{"formula": "CaMgF4", "sg": "P4/mmm", "xc": "PET-MAD-S 1.6 (machine-learned potential)", "remark": "doubtful: the cell and its end members may not have kept one structure", "ΔE_mix vs. Fm-3m CaF2 and Fm-3m MgF2 [meV atom⁻¹]": 44.88}